Crystal & Symmetry & System & Theory & Remark & G0W0 electron affinity of the most stable surface [eV] & Ionisation potential of the most stable crystal face from one-shot GW [eV] \\
\hline
(001)-oriented CaAlGeN$_3$ surface & P2$_1$, monoclinic & - & G₀W₀@r2SCAN, with the vacuum from r2SCAN & - & 0.49 & 5.52 \\
(20$\bar{1}$)-oriented La$_4$Y$_2$O$_9$ surface & C2/m, monoclinic & - & G₀W₀@r2SCAN, with the vacuum from r2SCAN & edges about 0.5 eV higher on a face of like energy & 0.95 & 6.90 \\
La4Nd2O9 & C2/m & (31-1) surface & G₀W₀@r2SCAN, with the vacuum from r2SCAN & about 0.9 eV more on a face of like energy; 4f levels left out & 0.47 & 6.26 \\
(0001)-oriented Ga$_2$Al$_4$O$_9$ surface & P$\bar{3}$c1, trigonal & - & G₀W₀@r2SCAN, with the vacuum from r2SCAN & - & 0.59 & 8.42 \\
Ca2HfO4 & Pbca & (001) surface & G₀W₀@r2SCAN, with the vacuum from r2SCAN & - & -0.70 & 6.23 \\